At the DFT-r2SCAN level, Sb-doped type-B NiSi₂/Si(111) interface (Sb on Si site) (1.95×10¹⁴ per cm²) (remark: a nearly equal site gives another shift; a lone dopant may differ; an idealized interface; this method failed its lab check) shows an energy relative to the main interface site (in place of Si, in the interior of NiSi2) of 1.46 eV.